compound & symmetry & method & modulus of rigidity [GPa] & Young modulus [GPa] & measured \\
\hline
Al$_2$B$_5$ & C2/m, #12 & r2SCAN & 123 & 303 & - \\
Ga$_2$BiSb & I-42d, #122 & r²SCAN+rVV10 & 30 & 75 & - \\
LaAl2N3 & Cmc21 & r²SCAN+rVV10 & 73 & 191 & - \\
Al$_2$O$_3$ (alumina) & C2/m, #12 & r2SCAN & 53 & 145 & Al2O3 (corundum, R-3c): shear modulus 163.2 GPa (298 K, isotropic average); Al2O3 (phase not stated): Young's modulus 386 GPa \\
HfTi5O6 & P-62m & r2SCAN & 139 & 347 & - \\
cubic BaTiO3 & Pm-3m & r²SCAN+rVV10 & 122 & 301 & Young's modulus 120 GPa (cubic, ceramic, above Tc); BaTiO3 (P4mm): shear modulus 37 GPa (298 K) \\
Zr$_4$TiAlSi$_2$N & C2/m, #12 & r2SCAN & 104 & 254 & - \\
Ti$_2$Nb$_3$MoC$_6$ & C2/m, #12 & r2SCAN & 208 & 507 & - \\
LiMgPtCd & F-43m, #216 & r²SCAN+rVV10 & 21 & 59 & - \\
Na3HTe & Pnma & r2SCAN & 12 & 29 & - \\
Hf$_8$Ti$_3$Ta$_5$Al$_{12}$ & Cmm2, #35 & r2SCAN & 105 & 253 & - \\
GeSb$_4$Te$_4$ & P-3m1, #164 & r²SCAN+D4 & 23 & 57 & - \\
Pb$_3$Sb$_4$O$_9$ & R3, #146 & r2SCAN & 10 & 26 & - \\
KLaNi$_4$P$_4$ & P4/nmm, #129 & r2SCAN & 36 & 92 & - \\
Cd$_2$ZnTe$_3$ & P4$_2$/mmc, #131 & r²SCAN+rVV10 & 7 & 20 & - \\
ordered Ga$_{0.5}$Al$_{0.5}$Ge$_{0.5}$Si$_{0.5}$As & P3m1, #156 & r2SCAN & 51 & 125 & - \\